{"compound": "As2Se3", "system": "sheet", "method": "r²SCAN+D3(BJ)", "valence band maximum below the vacuum level [eV]": 5.20}